hydrogen-terminated silicon (111) with one Si-H bond per top-layer atom, etch step (*Si)GeH2Cl → *SiH + GeHCl(g) (GeHCl leaving), 1.15 nm² cell by HSE06-D3(BJ)//r2SCAN+rVV10 (remark: its k-points omit Γ, so the gap may be too wide) -> calculated pre-reaction bandgap of the thin slab with surface states 1.85 eV, vacuum-referenced highest occupied eigenvalue of the slab prior to the step -5.58 eV, E_LUMO (slab, before reaction, vs. vacuum) -3.73 eV, calculated thin-slab band gap including surface states after the reaction step and removal of any gaseous product 1.85 eV, top of the slab's occupied states relative to vacuum at the end of the step, with any evolved gas removed -5.27 eV, lowest unoccupied orbital energy ε_LUMO of the slab relative to E_vac (post-step, any volatile product removed) -3.42 eV